DFT results

HSE06 on r2SCAN geometries run on amorphous ternary oxide containing indium and zinc in a mole ratio of 2 to 1, In atom (bonded to 5 O; 3.27 Å from the defect) at two interstitial H from a split H2 (charge 0; as one H on metal and a hydroxyl; the metals nearest to either H are Zn at 1.6 Å, Zn at 1.7 Å, In at 2.6 Å, Zn at 2.6 Å and In at 2.6 Å) (remark: such values missed their lab check, which had only other elements; a learned potential made the glass) finished: quadrupole coupling C_Q of ¹¹⁵In = 318 MHz
LAK on r2SCAN geometries run on amorphous In-Ga-Zn oxide (In:Ga:Zn = 3:2:1), In atom (bonded to 6 O at 2.07 to 2.48 Å), defect-free, quenched sample 5 (remark: such values missed their lab check, which had only other elements; a learned potential made the glass) finished: quadrupole coupling C_Q of ¹¹⁵In = 280 MHz